{"compound": "C12H8N2O9P2VZn2", "space_group": "P-1", "method": "r2SCAN+rVV10", "electrons per atom (filled shells, N 2p)": 3.3, "band centre from the valence band top (filled shells, N 2p) [eV]": -5.48, "electrons per atom (filled shells, H 1s)": 0.6, "band centre from the valence band top (filled shells, H 1s) [eV]": -6.78, "electrons per atom (filled shells, Zn 3d)": 9.9, "band centre from the valence band top (filled shells, Zn 3d) [eV]": -5.90}
{"compound": "La2Ni4P3", "space_group": "I-4m2", "method": "r2SCAN", "nearest neighbours (Ni–P) [Å]": 2.23, "nearest neighbours (La–P) [Å]": 2.99}
{"compound": "LiBiCuO3", "space_group": "P-1", "method": "r2SCAN", "hole mass (at 3° from a) [m_e]": 0.38, "hole mass (at 2° from [01−1]) [m_e]": 8.6}
{"compound": "La2Ir4Ga3Al", "space_group": "P-4m2", "method": "r2SCAN", "permittivity at 633 nm (ε1)": 2.7, "permittivity at 633 nm (ε2)": 24}